Simulation summary

At the HSE12 level, the (001) surface of AgPbAsS3 [P21/c] (t_film = 10.8 Å) shows an ionisation energy of 6.11 eV. According to HISS, the (101) surface of Nb2Ni [I4/mcm] (t_film = 11.4 Å) has a computed energy gap of 0.00 eV.